Formula & Space group & Functional & Reflectance at 450 nm [%] & Reflectance at 550 nm [%] & Reflectance at 633 nm [%] & Reflectance at 650 nm [%] \\
\hline
YScGa6 & #187 & DFT-r2SCAN & 65 & 67 & 65 & 64 \\